Simulation summary

formula & symmetry & system & theory & result \\
\hline
nitrogen-doped ZnSe with a dopant concentration of 10^16.5 cm⁻³, grown at 550 °C with anion share 0 and a hydrogen partial pressure of 10^0 bar & - & - & VASP (PBEsol) & common logarithm of the number of holes per cubic centimeter 15.18; acceptor transition level relative to the VBM 0.0820 eV \\
two-thirds F-terminated, one-third As-terminated Ge(111) surface held at +3% strain & - & - & PBEsol & energy change upon grafting -0.108 eV per site \\
ZrGa$_2$ & I4$_1$/amd, #141 & (001) slab & r2SCAN & surface formation energy 1.24 J/m2 \\
Be$_3$Te$_2$Cl$_2$ & I$\bar{4}$2d, #122 & - & r2SCAN+rVV10 & enthalpy of formation -0.94 eV atom⁻¹ \\
Be$_2$PO$_3$(BO$_3$) & P2$_1$, #4 & - & r2SCAN & STH binding energy 0.94 eV; ε$_{STH}$ − ε$_{VBM}$ 2.36 eV \\
CaPdGa & Pnma, #62 & - & r2SCAN & crystallographic density D$_x$ 5.94 g/cm^3; cohesion energy 3.78 eV atom⁻¹; density of states at the Fermi level 0.496 per eV per atom \\
BaCuBi & P63/mmc & (10-12) surface & r2SCAN+rVV10 & work function 3.21 eV \\
Li$_2$ZnAl$_2$O$_5$ & C2/m, #12 & - & r2SCAN & average volume per atom 8.4 Å3/atom \\
11 um 3C-SiC with 7E15/cm3 doping & - & - & PBE bands corrected to HSE06 with PBE electron-phonon scattering, in energy-diffusion and device equations & breakdown voltage (BV) 622 V; maximum electric field at breakdown 1.23 MV/cm \\
spinel sodium tungstate & - & ion: Na, by: vacancy, directions: 1 & r2SCAN (on a learned potential's structures, which DFT didn't relax again where its forces were small, with any size correction from that potential's own relaxations) & Na vacancy migration barrier 0.56 eV \\
K$_3$Ag$_3$As$_2$ & R$\bar{3}$m, #166 & - & r2SCAN+rVV10 & calculated E$_g$ 1.29 eV \\
ThCoSi & I4$_1$md, #109 & - & r2SCAN+rVV10 & enthalpy of formation -0.61 eV atom⁻¹ \\